When a dysprosium oxide (110)/rhombohedral lanthanum aluminate (11-20) stack is calculated with r²SCAN+rVV10, the work of separation is 1.59 J/m², the shortest distance across is 2.18 Å and the interface dipole is -1.77 eV. When a bismuth sulfide (100)/praseodymium scandate (100) stack is calculated with r²SCAN+rVV10, the work of separation is 0.70 J/m², the shortest distance across is 2.44 Å and the interface dipole is 0.48 eV. We ran r²SCAN+rVV10 on a Cu3Al(001)/titanium nitride (100) stack and found that its work of separation is 1.69 J/m², its shortest distance across is 2.06 Å and its contact potential is 1.94 eV. When an aluminum(100)/NdSF(001) stack is calculated with r²SCAN+rVV10 (remark: this method failed a lab check: work of separation), the work of separation is 0.84 J/m². When a barium triselenide (001)/NiSi3P4(100) stack is calculated with r²SCAN+rVV10, the work of separation is 1.24 J/m², the shortest distance across is 2.22 Å and the interface dipole is -0.16 eV. We ran r²SCAN+rVV10 on P63/mmc Ti2AlN(0001) on P2/c GdTaO4(010) (remark: this method failed a lab check: work of separation) and found that its work of separation is 2.40 J/m². When P63/mmc GaS(0001) on R-3m RbSmS2(0001) is calculated with r²SCAN+rVV10, the work of separation is 0.18 J/m², the shortest distance across is 3.34 Å and the interface dipole is 1.90 eV. We ran r²SCAN+rVV10 on a pentatitanium trisilicide (10-10)/Mg3P2O8(011) stack (remark: this method failed a lab check: work of separation) and found that its work of separation is 1.19 J/m². We ran r²SCAN+rVV10 on Fm-3m LiI(100) on Ia-3 Gd2O3(110) and found that its work of separation is 0.85 J/m², its shortest distance across is 1.77 Å and its interface dipole is 1.32 eV. When the calcite-structured calcium carbonate (10−14)–aluminum(001) interface is calculated with r²SCAN+rVV10 (remark: this method failed its lab check), the work of separation is 0.48 J/m², the work of adhesion (at most twice the metal's surface energy) is 0.48 J/m² and the contact angle is 127 degrees. We ran r²SCAN+rVV10 on a copper germanium selenide (010)/phosphorus(010) stack and found that its work of separation is 0.26 J/m², its shortest distance across is 3.43 Å and its interface dipole is 0.12 eV. When P63/mmc C(0001) on C2/c Ta2O5(100) is calculated with r²SCAN+rVV10 (remark: this method failed a lab check: work of separation), the work of separation is 0.31 J/m². When a praseodymium aluminate (10-14)/TmNiSb(110) stack is calculated with r²SCAN+rVV10, the work of separation is 1.13 J/m², the shortest distance across is 1.95 Å and the interface dipole is -0.44 eV. We ran r²SCAN+rVV10 on I-43d Bi4Si3O12(100) on I-42m NiSi3P4(100) and found that its work of separation is 1.01 J/m², its shortest distance across is 1.64 Å and its interface dipole is 0.21 eV. We ran r²SCAN+rVV10 on P4/nmm HfSiS(001) on F-43m GaP(100) (remark: this method failed a lab check: work of separation) and found that its work of separation is 0.32 J/m². When the FeB-structured zirconium monosilicide (111)–magnesium(0001) interface is calculated with r²SCAN+rVV10, the work of separation is 1.73 J/m², the work of adhesion (at most twice the metal's surface energy) is 1.33 J/m², the contact angle is 0 degrees and the spacing is 1.60 Å. We ran r²SCAN+rVV10 on a tantalum diboride (10-11)/indium niobate (110) stack (remark: this method failed a lab check: work of separation) and found that its work of separation is 1.50 J/m². When a TbMg(110)/bismuth telluride (0001) stack is calculated with r²SCAN+rVV10 (remark: this method failed a lab check: work of separation), the work of separation is 1.71 J/m². When a Sc5Ge3(10-11)/titanium digermanide (111) stack is calculated with r²SCAN+rVV10, the work of separation is 2.51 J/m², the shortest distance across is 2.46 Å and the contact potential is -1.13 eV. We ran r²SCAN+rVV10 on a thorium monotelluride (100)/scandium monotelluride (10-11) stack and found that its work of separation is 1.96 J/m², its shortest distance across is 3.08 Å and its contact potential is 0.38 eV. We ran r²SCAN+rVV10 on an YAg(100)/praseodymium scandate (101) stack (remark: this method failed a lab check: work of separation) and found that its work of separation is 1.98 J/m². When a SrHg(111)/arsenic(0001) stack is calculated with r²SCAN+rVV10, the work of separation is 0.80 J/m², the shortest distance across is 2.75 Å and the contact potential is -1.40 eV. When 2L-Nb2PtS6 is calculated with r²SCAN+rVV10 (remark: this method failed a lab check: work of separation), the work of separation is 0.351 J/m². When P63/mmc PtSb(10-10) on P-3m1 Ti2O(01-11) is calculated with r²SCAN+rVV10, the work of separation is 2.46 J/m², the shortest distance across is 2.43 Å and the contact potential is 1.05 eV.